Calculated properties

DFT (r2SCAN) predicts that TaWIr₂ (Pmma) has an imaginary part of the interband dielectric function at 0.5 eV of 49, an imaginary part of the interband dielectric function at 0.75 eV of 25, an imaginary part of the interband dielectric function at 1 eV of 22, an imaginary part of the interband dielectric function at 1.25 eV of 22, an imaginary part of the interband dielectric function at 1.5 eV of 22 and an imaginary part of the interband dielectric function at 2 eV of 21.

DFT (r2SCAN) predicts that MgAuAl (Pnma) has an imaginary part of the interband dielectric function at 0.5 eV of 85, an imaginary part of the interband dielectric function at 0.75 eV of 75, an imaginary part of the interband dielectric function at 1 eV of 53, an imaginary part of the interband dielectric function at 1.25 eV of 37, an imaginary part of the interband dielectric function at 1.5 eV of 24 and an imaginary part of the interband dielectric function at 2 eV of 13.

DFT (r2SCAN) predicts that CsTlPb (Cm) has an imaginary part of the interband dielectric function at 0.5 eV of 0.18, an imaginary part of the interband dielectric function at 0.75 eV of 1.7, an imaginary part of the interband dielectric function at 1 eV of 6.9, an imaginary part of the interband dielectric function at 1.25 eV of 7.8, an imaginary part of the interband dielectric function at 1.5 eV of 7.3 and an imaginary part of the interband dielectric function at 2 eV of 11.

DFT (r2SCAN) predicts that La₃Rh₂Zn₄ (C2/m) has an imaginary part of the interband dielectric function at 3 eV of 13 and an imaginary part of the interband dielectric function at 5 eV of 5.3.

DFT (r2SCAN) gives NdBe₁₃ (Fm-3c) an imaginary part of the interband dielectric function at 3 eV of 13 and an imaginary part of the interband dielectric function at 5 eV of 10.

DFT (r2SCAN) gives GdRu2SiC (Cmcm) an imaginary part of the interband dielectric function at 3 eV of 15 and an imaginary part of the interband dielectric function at 5 eV of 9.0.

DFT (r2SCAN) gives ZrTiPd₂Cu₂In₂ (P-4m2) an imaginary part of the interband dielectric function at 3 eV of 13 and an imaginary part of the interband dielectric function at 5 eV of 10.

DFT (r2SCAN) predicts that RhPt3Al (Cmcm) has an imaginary part of the interband dielectric function at 3 eV of 16 and an imaginary part of the interband dielectric function at 5 eV of 5.2.

DFT (r2SCAN) gives ZrNiAl-type HfRuP an imaginary part of the interband dielectric function at 0.5 eV of 37, an imaginary part of the interband dielectric function at 0.75 eV of 35, an imaginary part of the interband dielectric function at 1 eV of 22, an imaginary part of the interband dielectric function at 1.25 eV of 26, an imaginary part of the interband dielectric function at 1.5 eV of 20 and an imaginary part of the interband dielectric function at 2 eV of 20.

DFT (r2SCAN) predicts that LaCoN (P42/mmc) has an imaginary part of the interband dielectric function at 3 eV of 9.0 and an imaginary part of the interband dielectric function at 5 eV of 7.1.

DFT (r2SCAN) predicts that Y₄Mg₃Pt₂ (P2/m) has an imaginary part of the interband dielectric function at 3 eV of 9.2 and an imaginary part of the interband dielectric function at 5 eV of 6.1.

DFT (r2SCAN) gives Ni₂Au₃Zn₄ (C2/m) an imaginary part of the interband dielectric function at 3 eV of 13 and an imaginary part of the interband dielectric function at 5 eV of 6.6.

DFT (r2SCAN) gives Mg₃Rh₂AgIn₃ (P-62m) an imaginary part of the interband dielectric function at 3 eV of 18 and an imaginary part of the interband dielectric function at 5 eV of 7.5.

DFT (r2SCAN) predicts that Ba₂AuGa (P2₁/m) has an imaginary part of the interband dielectric function at 3 eV of 6.2 and an imaginary part of the interband dielectric function at 5 eV of 5.6.

DFT (r2SCAN) gives MgNiCuIn (F-43m) an imaginary part of the interband dielectric function at 3 eV of 9.9 and an imaginary part of the interband dielectric function at 5 eV of 7.5.

DFT (r2SCAN) gives PtAu₂Sn₆ (P-31m) an imaginary part of the interband dielectric function at 0.5 eV of 104, an imaginary part of the interband dielectric function at 0.75 eV of 76, an imaginary part of the interband dielectric function at 1 eV of 56, an imaginary part of the interband dielectric function at 1.25 eV of 42, an imaginary part of the interband dielectric function at 1.5 eV of 34 and an imaginary part of the interband dielectric function at 2 eV of 27.